Calculated properties

compound; symmetry; theory; enthalpy of formation [eV per atom]; measured
Cr3Si; #223; RPBE; -0.3; formation enthalpy = -30 kcal/mol (298 K)
SbAs; #160; PBE0; 0.0; -